Calculated properties

According to HSE, a Si dangling bond (backed by one Ge, one O and one Si) with added NH2 near the interface of HfO2/SiO2 on Si0.5Ge0.5(001) strained to Si (0.6 Å into the Si0.5Ge0.5 from interface 1, the upper (001) face of Si0.5Ge0.5 against SiO2) (remark: one site in one model; shallow levels aren't counted; a lower structure may be missing) has a charge state stable throughout the band gap of Si₀.₅Ge₀.₅ of 0.00 e.